Simulation summary

[ωB97X-D3(BJ)] gas-phase adduct of NbCl5 with CH3SH preceding protonolysis to Nb(CH3S)Cl4 and HCl, multiplicity = 1: ΔS with respect to the free reactants at 298 K and 1 bar = -154.9 J/(mol K), Hirshfeld group charge Q of the atoms originating from the first reactant = -0.23 e
[r2SCAN] tetragonal Mo2N (space group I41/amd), added Al atom, on a N site, having kicked out the N atom: q_Bader(Al) = 1.35 e, magnetic moment on the Al atom = 0 Bohr magnetons, relaxation volume = 18.3 Å³, nearest Al–Mo separation = 2.28 angstrom, nearest Al–N separation = 2.64 angstrom
[HSE06-D3(BJ)//r2SCAN+rVV10] α-AlF3(01-12) at the pentacoordinated surface site, reaction Al(CF3COO)* + 2 F* → Al vacancy + AlF2(CF3COO)(g) at a top Al atom (originally bonded to 5 F), surface area of 1.92 nm² per cell (remark: not checked against measurements): desorption energy (E_des) of the etch product = 6.00 eV
[r2SCAN on HSE06 geometries] orthorhombic HfO2 (space group Pca21), O–O defect pair (O_i–O_i), charge +1, spin 1/2, about C1 symmetry, nucleus: O with 3 Hf at 2.07 to 2.16 Å, 2.63 Å from the atom with the most spin (remark: this charge is never the stable one; the electron may be partly the host's own; in a test radical the isotropic part was over 25% off the all-electron value): isotropic part of the ¹⁷O hyperfine tensor = -5.10 MHz, A_dip(¹⁷O) (A∥ = A_iso + 2A_dip) = -3.41 MHz
[r2SCAN] amorphous In-Ga-Zn oxide (In:Ga:Zn = 1:1:2), In atom (bonded to 6 O; 3.90 Å from the defect) at an O vacancy holding one H (charge -1; as H on metal; the missing O was bonded to 1 Ga and 2 Zn; nearest metals Zn at 1.6 Å, Ga at 1.7 Å, Zn at 2.1 Å, Zn at 3.2 Å and Ga at 3.3 Å) (remark: not checked against measurements; a learned potential made the glass; it may ionize in a larger cell; metals trap two of the electrons, and in HSE06 such forms are almost never as stable as charge +1; without the cell's charged background, about 0.2 eV higher per unit of positive charge; with the core hole its sign may differ): initial-state chemical shift of the In 1s binding energy from its mean in the defect-free film = -0.17 eV, ΔE_B(In 1s, initial state) with respect to the same site in the defect-free cell = 0.02 eV
[PBEsol on rescaled r2SCAN geometries] one additional Br atom incorporated in an amorphous Ti42Si8N50 matrix, mean of the supercells, without zero-point correction (remark: not checked against measurements; the glass itself settled at a site, which makes this unsure; a most stable site has a host atom moved to another place, and a lower one may have been missed; a cell of the glass isn't fully settled; a site's energy may be too low, if the glass itself settled; a learned potential made the glass): lowest site solution energy per atom referenced to gaseous Br2 = -1.46 eV
[HSE06 (partly with r2SCAN force constants) + T-matrix and Boltzmann transport] rutile SnO2, P-on-O substitution (P_O), defect charge +3, off-center P resembling an interstitial next to a vacancy, scattering by free carriers excluded, 1e20 defects per cm³, at 300 K within the RTA (remark: the same calculation in r2SCAN missed its lab check on dopants that give free carriers; the defect's scattering is probably a little low): frequency at which the cumulative κ_L reaches 50% of its total = 2.4 THz, phonon mean free path ℓ at which the normalised accumulated κ is 50% = 30 nm
[r2SCAN+rVV10] MFM capacitor at V = 0 (film: Pca21 Hf0.5Zr0.5O2 (001), both electrodes: Mo (110)), 8 cation planes thick, ordered alloy, bcc Mo strained to fit the film, single domain, polarization counted from cubic fluorite, with Ge in place of all the outermost cations at its top interface, at the top electrode (remark: this method missed its lab check; an interface reacted; includes any change in the interface's bonding): ΔΦ_B for electrons (P away from electrode − P toward electrode) = 1.68 eV, effective screening length λ_eff = 0.173 angstrom
[r2SCAN-D4//ωB97X-D3(BJ)] prereaction complex for the ligand exchange TaH3Br2(g) + BH3(g) → TaH4Br(g) + BH2Br(g), multiplicity = 1 (remark: not checked against measurements): enthalpy change from the free reactants at 298 K = -219.1 kJ/mol
[LAK on r2SCAN geometries] amorphous GaZnO_x (Ga/Zn = 5/1), O atom (bonded to 2 Ga and 1 Zn; 3.24 Å from the defect) at an O vacancy holding one H (charge +1; as H on metal; the missing O was bonded to 3 Ga; nearest metals Ga at 1.7 Å, Ga at 2.7 Å, Ga at 2.8 Å, Ga at 3.1 Å and Ga at 3.4 Å) (remark: such values missed their lab check; a learned potential made the glass): ¹⁷O C_Q = 4.16 MHz
[PBEsol on r2SCAN geometries] TiSi (space group Pnma), Au migration by the vacancy mechanism, on Si's site, paired with a vacancy of Si, axes b < c < a (remark: not checked against measurements): E_b(solute–vacancy), with E_b > 0 for attraction = 0.10 eV
[rev-vdW-DF2] HI adsorbed on a PtSi(011) slab (axes b < a < c), Si-terminated and precovered with 6.3 I per nm², in-plane cell area 1.58 nm² (remark: this method missed its lab check on clean surfaces; the surface itself rearranges; an adsorbed state may be short-lived): adsorption energy penalty vs. the clean surface (positive = weaker binding) = 0.03 eV
[HSE06] polar orthorhombic (Pca21) Hf0.5Zr0.5O2 with Ga on 6.25% of the cation sites and P on 6.25% of the cation sites, stress-free, one quasi-random Hf14Zr14Ga2P2O64 cell, single domain, axis 1 the long one and 3 along the polarization as counted from fluorite (remark: not checked against measurements): d31 = -8.5 pm/V, d32 = -2.4 pm/V, d15 = -6.7 pm/V, d24 = 6.1 pm/V
[PBEsol] isolated Pt adatom on Cu(110) under 1.5% biaxial compressive strain (remark: the same calculation in r2SCAN+rVV10 missed its lab check on metal adatoms): energy of adsorption from the free atom (negative for stable adsorption) = -6.030 eV
[HSE06 band edges on the r2SCAN+rVV10 line-up] shorted capacitor of tetragonal (P4mm) BaTiO3 (001) between Ru(0001) electrodes, 11 cation planes thick, ending in TiO2, hcp Ru strained to fit the film, abrupt single-domain model (remark: this method missed its lab check; carriers spilled into the film in r2SCAN+rVV10, so barriers and fields reflect a pinned band edge, not the interface): conduction-band offset from the electrode Fermi level (P away from the interface) = 0.43 eV, Schottky barrier for electrons Φ_Bn (P toward the contact) = 0.11 eV, hole barrier Φ_h at the interface with negative bound polarization charge = 2.87 eV, p-type SBH (polarization into the interface) = 3.19 eV
[LC-ωPBE-D3(BJ)/SMD//B3LYP-D4] acid-hydrolytic rupture of the Si–N linkage of Si(NH2)3-NH2 (a molecular model of silicon nitride) by H3O⁺ in aqueous media, extra explicit waters: 2, etchant: 1 M, mechanism: associative (remark: this method missed its lab check): relative Gibbs energy of the pre-reactive complex (25 °C, separated reactants as zero) = -37.9 kJ/mol, Gibbs free energy change at 25 °C from the separated reactants to transition state 1 (Si-O bond-forming step) = -22.4 kJ/mol, Gibbs free energy at 25 °C of adduct intermediate Int1 referenced to the infinitely separated reactants = -36.3 kJ/mol, Gibbs energy ΔG at 25 °C of transition state 2 (3 hydrogen transfers) referenced to infinitely separated reactants = -26.8 kJ/mol, Gibbs free energy of the second intermediate (adduct) relative to the separated reactants at 25 °C = -107.7 kJ/mol, G(TS3, Si-N breaking) − ΣG(isolated reactants) at 25 °C = -68.7 kJ/mol
[LAK on r2SCAN geometries] amorphous In-Ga oxide (In:Ga = 1:1), O atom (bonded to 3 In and 1 Ga; to 2 In and 1 Ga without the defect; 2.97 Å from the defect) at an O vacancy holding two H (charge 0; as two H on metals; the missing O was bonded to 3 In and 1 Ga; nearest metals In at 1.9 Å, In at 2.1 Å, Ga at 2.4 Å, In at 2.5 Å and In at 3.9 Å) (remark: such values missed their lab check; a learned potential made the glass): ¹⁷O C_Q = -2.73 MHz
[LAK with a full core hole on r2SCAN geometries] amorphous oxide with a metal composition of In:Ga:Zn = 2:3:1, O atom (neighbours Ga at 1.85 Å (which has 4 O), Zn at 2.02 Å (4 O), Ga at 2.15 Å (6 O), In at 2.17 Å (5 O); 3.77 Å from the defect) at an O vacancy (charge +2; the missing O was bonded to 1 In, 2 Ga and 1 Zn; nearest metals In at 2.0 Å, Ga at 2.0 Å, Zn at 2.2 Å, Ga at 2.4 Å and Ga at 3.4 Å), convolved with a 1 eV broadening function, energies calibrated on the observed peak of ZnO (remark: not checked against measurements; a learned potential made the glass; includes a lasting rearrangement of the glass): X-ray absorption cross-section σ at O K-edge peak 1 of 2 = 1.40 Mb, maximum cross-section σ_max of O K-edge absorption peak 2 of 2 = 0.46 Mb
[rev-vdW-DF2] reaction Ru(Me-amd)(CO)* → Ru(Me-amd)* + CO* on Al/Ru-terminated RuAl(110), Me-amd: N,N'-dimethylacetamidinate (remark: this method puts whole depositions too far uphill): ΔE_r (each adsorbed species calculated separately) = -0.11 eV
[RPBE ΔSCF on r2SCAN+rVV10 geometries] clean cubic TaN(100) in a distorted geometry, surface Ta atom (bonded to 5 N, and to O of the adsorbate; 0.4 Å below the adsorbate-free surface's top heavy atom) beside reacted SiMe3(OMe) (split into C3H9Si (on N) and CH3O (on Ta)), areal coverage of 0.65 per square nanometer (remark: its lab check passed, but had no case like this; the thin slab distorts; the surface is metastable, as it has a lower form; the slab is probably too thin, so it may be 0.4 eV off; other products may be lower): Ta 4f7/2 relative binding energy (substrate line set to zero) = 0.14 eV
[PBEsol ΔSCF on HSE06 geometries] GaN with SiO2 films on its polar faces, Ga atom (bonded to 3 N at 1.93 to 1.94 Å; 1.9 Å from the defect's centre; 3.4 Å into the GaN from the interface at the Ga face (0001) of GaN) at an N vacancy (charge +1; 3.9 Å into the GaN from the interface at the Ga face (0001) of GaN) in a stack (remark: atoms' shifts narrowly missed their lab check; one small model of the interface): Ga 2p core-level shift (CLS) from the mean binding energy inside the GaN in the absence of the defect = 0.40 eV, initial-state contribution to the Ga 2p core-level shift relative to the mean line position inside defect-free GaN = 0.79 eV, screening contribution to the Ga 2p core-level shift, referenced to the average inside the GaN without the defect = -0.39 eV
[r2SCAN] alpha-quartz SiO2, Au-on-Si substitution (Au_Si), lowest-energy configuration for each charge state (remark: the supercell may bias an open shell's anisotropy; not checked against measurements): lowest principal value of the elastic dipole tensor for q = +1, E_F = E_VBM (positive = expansive) = -0.4 eV, intermediate principal value of the elastic dipole tensor (positive = expansive) for charge state +1, Fermi level at the VBM = 3.5 eV, highest principal component of the elastic dipole tensor, P_max (charge state +1, Fermi level at the valence band maximum, positive for expansion of the host) = 12.5 eV
[r2SCAN ΔSCF on HSE06 geometries] SiO2 on Si0.5Ge0.5(001) biaxially strained to the Si lattice constant, O atom (bonded to 2 Si at 1.63 to 1.64 Å with an angle of 132°; 2.5 Å from the defect's centre; 2.8 Å into the amorphous SiO2 from the interface) at an O vacancy (charge 0; 2.7 Å into the amorphous SiO2 from the interface) in a stack (remark: atoms' shifts narrowly missed their lab check; one small model of the interface; the alloy is an ordered stand-in): E_B − ⟨E_B⟩ for O 1s (average taken inside the amorphous SiO2 without the defect) = -0.49 eV
[r2SCAN] amorphous oxide with a metal composition of In:Ga:Zn = 4:1:1, O atom (bonded to 3 In and 1 Ga; 3.12 Å from the defect) at an O vacancy with one H 2.6 Å away (charge -1; as H on metal; the missing O was bonded to 3 In and 1 Zn; the metals nearest to the vacant site are Ga at 1.7 Å, In at 1.7 Å, In at 2.5 Å, In at 2.9 Å and Zn at 3.2 Å) (remark: such values missed their lab check; a learned potential made the glass; metals trap two of the electrons, and in HSE06 such forms are almost never as stable as charge +1; the sign means little, as η is near 1): ¹⁷O C_Q = 2.54 MHz, asymmetry parameter η of the electric field gradient tensor = 0.97